Computed values

transition-state theory on optB88-vdW//r2SCAN+rVV10 (no better than guessing on published processes) gives the initial uptake of tricarbonyl(trimethylenemethane)ruthenium after the inhibitor butyl(dimethylamino)dimethylsilane (100 Pa; a full layer wherever it stays) on bare TiN(100) versus amorphous SiO2 with 4.1 OH per nm² (precursor at 10 Pa) (remark: r2SCAN+rVV10 missed its lab check on sticking probabilities; first steps on ideal surfaces, not a film's selectivity; one patch of a glass that a learned potential made; the limits are for a further step that takes 1 s or no time; the reference surface relaxed to a lower form; the slab has a lower form; this approach missed its lab check on selectivity; uptake on SiO2 is rough) a lower limit of log10(uptake rate on TiN(100) / uptake rate on SiO$_2$) at 150 °C of 13.4, a lower limit of log10(uptake rate on TiN(100) / uptake rate on SiO$_2$) at 250 °C of 8.6, a lower limit of log10(uptake rate on TiN(100) / uptake rate on SiO$_2$) at 350 °C of 5.3, an upper bound on log10(r_TiN(100)/r_SiO$_2$) at 150 °C of 19.4, an upper bound on log10(r_TiN(100)/r_SiO$_2$) at 250 °C of 18.6 and an upper bound on log10(r_TiN(100)/r_SiO$_2$) at 350 °C of 17.6.